At the ωB97M-V//r2SCAN+rVV10 level, the reaction [C5H7O2]* + Hf(MeCp)2Me2 → Me* + [C5H7O2]Hf(MeCp)2Me* (Hf(MeCp)2Me2 = dimethylbis(methylcyclopentadienyl)hafnium) at a full inhibitor layer of acetylacetone (enol) (bound by Hacac + OH* → C5H7O2* + H2O; 3.3 per nm²), less one molecule per cell, on non-crystalline HfO2 with 6.7 surface OH groups per square nanometer (1.19 nm² periodic slab model) (remark: not checked against measurements; one patch of a glass that a learned potential made) shows a ΔE_rxn (separated reactants → adsorbed products) of 0.31 eV.

At the ωB97M-V//r2SCAN+rVV10 level, the reaction MoF5* + H2 → MoHF4* + HF on amorphous WO3 with 4.1 OH per nm² (a model of tungsten's native oxide), carrying the product of MoF6 → MoF5* + F* (1.46 nm² periodic slab model) (remark: not checked against measurements; one patch of a glass that a learned potential made; the precursor's own reaction is doubtful) shows a ΔE, separated reactants → separated products of 0.75 eV and a reaction energy between isolated reactants and isolated products, surface annealed of 0.38 eV.